atomic Cl adsorbed on bare θ-TaN(0001), ending in Ta (θ = 1.12 nm⁻²) was studied in RPBE (remark: the surface is metastable, as it has a lower form), where its shortest bond from adsorbate Cl to surface Ta equals 2.55 Å.